Calculated properties

With r2SCAN+rVV10, we obtain for monoclinic (P21/c) ZrO2 with Al on 6.25% of the cation sites and compensating vacancies on 1.56% of the O sites (clamped to the polar phase's (001) plane at -2% biaxial strain, in its own lowest orientation, one quasi-random Zr30Al2O63 cell) a mean Born charge of aluminum of 3.38 e, a mean Born charge of zirconium of 5.26 e and a mean Born charge of oxygen of -2.61 e.